At the DFT (r2SCAN) level, tetragonal Cu2Pd9Fe (space group P4/mmm) shows an average Fe Bader charge of 0.87 e, an average Pd Bader charge of -0.16 e and an average Cu Bader charge of 0.30 e.

According to DFT (r2SCAN), tetragonal Ga4Co4Ba3 (space group I-42m) has an average Ba Bader charge of 1.11 e, an average Co Bader charge of -0.32 e and an average Ga Bader charge of -0.51 e.

According to r²SCAN+U, monoclinic PuCoSrO5 (space group C2/c) has an average Sr Bader charge of 1.66 e, an average Co Bader charge of 1.39 e, an average Pu Bader charge of 2.68 e and an average O Bader charge of -1.15 e.

At the DFT (r2SCAN) level, monoclinic Cu2Ca2Si (space group C2/c) shows an average Ca Bader charge of 1.32 e, an average Cu Bader charge of -0.76 e and an average Si Bader charge of -1.13 e.

At the r²SCAN+rVV10 level, orthorhombic In2Te2S (space group Imm2) shows an average In Bader charge of 0.96 e, an average Te Bader charge of -0.52 e and an average S Bader charge of -0.87 e.

At the r²SCAN+rVV10 level, tetragonal MgY2Sb4 (space group P-4m2) shows an average Y Bader charge of 1.69 e, an average Mg Bader charge of 1.53 e and an average Sb Bader charge of -1.23 e.

According to DFT (r2SCAN), tetragonal GaNiLaN (space group P4/nmm) has an average La Bader charge of 1.78 e, an average Ni Bader charge of -0.34 e, an average Ga Bader charge of 0.29 e and an average N Bader charge of -1.73 e.

At the DFT (r2SCAN) level, orthorhombic Al3Ru4P (space group Pmmm) shows an average Ru Bader charge of -1.52 e, an average Al Bader charge of 2.09 e and an average P Bader charge of -0.19 e.

According to DFT (r2SCAN), hexagonal nickel arsenide (NiAs) (space group P-6m2) has an average Ni Bader charge of 0.15 e and an average As Bader charge of -0.15 e.

According to DFT (r2SCAN), tetragonal RuCo3La2As4 (space group P-4m2) has an average La Bader charge of 1.53 e, an average Co Bader charge of -0.09 e, an average Ru Bader charge of -0.37 e and an average As Bader charge of -0.61 e.

At the DFT (r2SCAN) level, Li3Tl(NO3)4 (space group R32) shows an average Li Bader charge of 0.93 e, an average Tl Bader charge of 0.89 e, an average N Bader charge of 0.90 e and an average O Bader charge of -0.61 e.

According to DFT (r2SCAN), double perovskite OsLa2LiO6 has an average Li Bader charge of 0.91 e, an average La Bader charge of 2.17 e, an average Os Bader charge of 2.25 e and an average O Bader charge of -1.25 e.

According to r²SCAN+rVV10, KLi2AcBi2 (space group P-3m1) has an average K Bader charge of 0.73 e, an average Li Bader charge of 0.86 e, an average Ac Bader charge of 1.69 e and an average Bi Bader charge of -2.07 e.

According to DFT (r2SCAN), monoclinic CrRbP2O5S2 (space group C2) has an average Rb Bader charge of 0.89 e, an average Cr Bader charge of 1.77 e, an average P Bader charge of 3.42 e, an average O Bader charge of -1.51 e and an average S Bader charge of -0.97 e.

According to r²SCAN+rVV10, tetragonal La5Sb4S (space group I4/m) has an average La Bader charge of 1.60 e, an average Sb Bader charge of -1.63 e and an average S Bader charge of -1.46 e.

At the DFT (r2SCAN) level, monoclinic Mo3GdBaKO12 (space group C2) shows an average K Bader charge of 0.88 e, an average Ba Bader charge of 1.70 e, an average Gd Bader charge of 2.28 e, an average Mo Bader charge of 2.74 e and an average O Bader charge of -1.09 e.